Calculated properties

## glassy SiO2 of low density, one Ar atom
r2SCAN+rVV10 results
remark: not checked against measurements; the glass is a bond-switching model; in some cells the top is approximate, as no saddle converged
gas permeation barrier, taken as the maximum insertion energy along the easiest path through the glass with respect to the free gas (median of 5 supercells): 0.01 eV
E_perm incl. ZPE (top of easiest path through the glass vs. free gas, median of 5 cells): 0.02 eV
5-cell median of the bottleneck energy on the easiest diffusion path through the glass, relative to the most stable site: 0.27 eV
median ZPE-corrected diffusion barrier over 5 cells, from the most stable site to the highest point of the easiest path through the amorphous network: 0.28 eV

## amorphous indium gallium zinc oxide with an atomic ratio of In:Ga:Zn = 1:2:1, O atom (bonded to 2 Ga and 1 Zn; 2.77 Å from the defect) (the lower in coupling of 2 such) at an O vacancy holding one H (charge -1; as H on metal; the missing O was bonded to 1 In, 1 Ga and 1 Zn; nearest metals Ga at 1.7 Å, In at 2.1 Å, Zn at 2.5 Å, Ga at 2.9 Å and Ga at 3.1 Å)
LAK on r2SCAN geometries results
remark: such values missed their lab check; a learned potential made the glass; it may ionize in a larger cell; metals trap two of the electrons, and in HSE06 such forms are almost never as stable as charge +1
¹⁷O QCC (C_Q): -3.11 MHz

## 16-formula-unit anatase TiO2 cell containing 1 substitutional La_Ti and 1 interstitial H_i, lowest arrangement found, stress-free, space group Pm, the ideal anatase cell's axes a ≤ b, single domain at 0 K and fixed strain
DFT (PBEsol) results
remark: the same calculation in r2SCAN+rVV10 missed its lab check
orientationally averaged static dielectric constant: 42.9
static κ along the a axis: 45.8
static dielectric constant along b: 55.0
static permittivity parallel to the c axis: 28.0

## SiO2 on (001)-oriented Si0.5Ge0.5 strained to match the silicon lattice, mean line of the regular Si atoms inside the amorphous SiO2 in a stack
r2SCAN ΔSCF on HSE06 geometries results
remark: one small model of the interface; the alloy is an ordered stand-in; includes this model's interface dipole
Si 2p core-level binding energy with respect to the valence band maximum of Si0.5Ge0.5, calibrated against one experimental line: 104.08 eV

## elementary step CH2C(CH2)N* + * → CH2C(CH)N* + H* on TaSi2(10-12) with Si termination
rev-vdW-DF2 results
remark: the surface itself rearranges
length of the breaking C-H bond in the transition state: 1.83 Å
modulus of the imaginary harmonic frequency of the transition structure on a rigid slab: 695 cm^-1
q_Bader(ads) at the TS: -2.48 e
ΔZPE‡ (forward): -0.18 eV

## cyclo[C(CH(CH)(CH2))CCHC(CH3)(O)CCH] adsorbed on Ru(10-15)
rev-vdW-DF2 results
remark: this method missed its lab check
formation energy w.r.t. CH4(g) + H2O(g) + H2(g): 8.67 eV

## amorphous In-Ga-Zn oxide (In:Ga:Zn = 2:1:2), O atom (bonded to 2 Ga and 1 Zn; 3.02 Å from the defect) at an O vacancy holding one H (charge +1; as H on metal; the missing O was bonded to 1 In, 1 Ga and 2 Zn; nearest metals Zn at 2.0 Å, Zn at 2.0 Å, Ga at 2.2 Å, In at 2.9 Å and Zn at 3.1 Å)
LAK on r2SCAN geometries results
remark: such values missed their lab check; a learned potential made the glass; includes a lasting rearrangement of the glass
¹⁷O QCC (C_Q): 5.43 MHz

## gas-phase dissociative ionization e⁻ + SnMe3 → SnMe2⁺ + CH3 + 2 e⁻
ωB97M-V//ωB97X-D3(BJ) results
remark: not checked against measurements
0 K thermochemical threshold energy: 9.32 eV

## monoclinic HfO2 (space group P21/c, No. 14), defect pair of F in an interstitial position and H in an interstitial position, charge +1, spin 1/2, about C1 symmetry, nucleus: Hf with 7 O at 2.07 to 2.20 Å, 2.17 Å from the atom with the most spin
DD-PBE0 on HSE06 geometries results
Voronoi atomic spin population ρ: -0.015 electrons

## Al3Sc (space group Pm-3m, No. 221), substitutional Zn on the Sc site
DFT (PBEsol) results
remark: not checked against measurements
defect formation energy relative to the lowest-energy Zn site at the Al-rich limit where a native defect becomes spontaneous: 0.11 eV
defect formation energy relative to the lowest-energy Zn site at the Sc-rich limit where a native defect becomes spontaneous: 3.48 eV
formation energy above that of the most favorable Zn site, for chemical potentials at the middle of their allowed range: 1.79 eV

## breakdown of CHCHCC already adsorbed on molybdenum (110) into C2H2* and C2*
optB88-vdW//rev-vdW-DF2 results
remark: the same calculation in rev-vdW-DF2 missed its lab check
activation energy (Ea) relative to the adsorbed reactant state: 0.30 eV

## single Ir adatom at a close-packed step on Ir(100)
r2SCAN+rVV10 results
remark: this method missed its lab check on barriers
Ea for hopping on the upper terrace: 1.160 eV
activation energy for adatom hopping along the foot of the step: 1.104 eV
downhill hopping barrier across the step, from the upper edge: 1.486 eV
Ehrlich–Schwoebel barrier for hopping (step-descent saddle energy minus terrace saddle energy): 0.330 eV
step-descent barrier by exchange, from the upper step edge: 1.176 eV
Schwoebel barrier for exchange at the step edge (descent saddle less terrace saddle): 0.020 eV